Simulation summary

Task: estimate the PBEsol result for CuTi in Pm-3m (on the lattice of CuHf).
Answer: mean distance to the nearest neighbour 2.764 Å and mean distance from the Ti site to its 8 nearest neighbours 2.764 Å

Q: What does HSE06 give for MgHgZnTe3 in No. 44 (applied [010]–[001] shear of +1.8%)?
A: The mean distance to the nearest neighbour is 2.738 Å, the shortest distance from Mg to its first shell of neighbours is 2.772 Å and the longest distance from Mg to its first shell of neighbours is 2.793 Å.